Computed values

At the PBEsol+D3(BJ) level, the (0001) surface of magnesium boron nitride (P63/m, No. 176) (6.7 Å film) (remark: doubtful: it includes the strain energy of another functional's geometry) shows a surface energy of 1.32 J/m².
At the HSE06 hybrid DFT level, TiCr2Te2S4 (Cm, No. 8) shows a largest spin moment on one atom of 2.974 μB.
According to HISS, the (100) surface of CaScTiPt2 (I-4m2, No. 119) (8.7 Å film) has a density of states within about 0.2 eV of the Fermi level of 0.655 states/eV per atom.
At the DFT (PBEsol) level, Fe2W (P63/mmc, No. 194) (remark: doubtful) shows a largest spin moment on one atom of 1.010 μB.
At the BLYP level, Mo6CoRh (Pm-3) shows a density of states within about 0.4 eV of the Fermi level of 1.204 states/eV per atom, a spin polarisation near the Fermi level of -8.48 % and a largest spin moment on one atom of 1.020 μB.
According to r2SCAN meta-GGA, substitutional copper on the vanadium site (Cu_{V}) (site 1 of 3) in pentavanadium octasulfide (C2/m, No. 12) (1 in 10) (remark: doubtful) has a substitution energy of 2.70 eV.
At the r²SCAN+D3(BJ)-ATM level, the (010) surface of Ba2RuO2Se2 (C2/m, No. 12) (8.0 Å film) shows a largest spin moment on one atom of 1.284 μB.
According to HSE06 hybrid DFT, the (10-10) surface of ScRhAs (P-62m, No. 189) (5.7 Å film) has a theoretical band gap of 0.00 eV.
At the r2SCAN meta-GGA level, KBiSeTe (R3m, No. 160) shows a theoretical smallest direct gap of 1.697 eV.
According to HSEsol, substitutional lutetium on the yttrium site (Lu_{Y}) (15-fold site) in Y5Sn3 (P63/mcm, No. 193) (1 in 20) has a density of states within about 0.4 eV of the Fermi level of 0.460 states/eV per atom.
At the HSE06 hybrid DFT level, substitutional palladium on the lead site (Pd_{Pb}) in massicot (lead monoxide) (1 in 16) (remark: doubtful: it includes the strain energy of another functional's geometry) shows a substitution energy of 1.92 eV.
At the HSE06 hybrid DFT level, substitutional molybdenum on the zirconium site (Mo_{Zr}) in ZrPdAg (P4/nmm, No. 129) (1 in 8) (remark: doubtful: it includes the strain energy of another functional's geometry) shows a substitution energy of 1.24 eV.